Computed values

Formula & Symmetry & Case & Method & As Bader charge q (ground state) [e] & Change in As Bader charge relative to the perfect crystal [e] \\
\hline
zinc-blende GaAs & F-43m & Cu on Ga's site next to Si on As's site, charge -1, atom: As with 1 Cu at 2.35 Å and 3 Ga at 2.43 to 2.46 Å, 2.4 Å from the defect & r2SCAN & -0.61 & 0.06 \\